Simulation summary

compound & space group & case & theory & ionization potential (IP) [eV] \\
\hline
lead fluoride sulfate (Pb$_{2}$(SO$_{4}$)F$_{2}$) & C2/c & (20$\bar{1}$) face, O$_{2}$F-terminated, with Pb beneath, from the bulk band edges & r2SCAN & 6.59 \\
LiMo3O4(PO4)3 & P-1 & (010) surface, ending in 2 O (out of 3 O) over O, O (out of 3 O) and 2 P, from the bulk band edges & r2SCAN+U & 8.96 \\